DFT results

compound  space group  system  method  result  measured
ZrO (zirconium oxide)  C2/m  -  r²SCAN  net magnetic moment μ 0.00 μB per atom  -
pavonite (AgBi3S5)  -  -  r2SCAN+rVV10  formation energy from the elements -0.40 eV/atom  formation enthalpy = -323.4 kJ/mol (298 K, EMF)
La4Sn2O (lanthanum tin oxide)  I4/mmm  -  r²SCAN  formation energy from the elements -1.49 eV/atom  -
CaZnSi7P2  P21/m  -  HSE06  formation energy from the elements -0.27 eV/atom  -
ScAsS3  Pnma  -  r²SCAN  mass per unit volume 3.39 g/cm^3; formation energy ΔE_cp relative to the most competing phases 68 meV per atom; cohesive energy (E_coh) 4.27 eV/atom  -
NaAlTe2 (sodium aluminum telluride)  I4/mcm  -  r2SCAN+rVV10  calculated energy band gap 1.73 eV  -
Sn(NH3)ICl  P1  start: r²SCAN  G0W0@r2SCAN  minimum direct G0W0 band gap (r2SCAN starting point) 4.44 eV; difference between the direct and fundamental band gaps (G0W0 from r2SCAN) 0.00 eV  -
Tl4PbBi3 intermetallic  I4/mmm  -  r²SCAN  net magnetic moment μ 0.00 μB per atom  -